Computed values

Compound & Symmetry & Functional & Gap slope with pressure [meV/GPa] & Calculated gap slope with log volume [eV] & Calculated least direct gap slope with log volume [eV] & Hydrostatic bulk modulus [GPa] \\
\hline
InF$_{4}$ (indium fluoride) & No. 12 & r2SCAN+rVV10 & -97.6 & 0.38 & 0.43 & 3.9 \\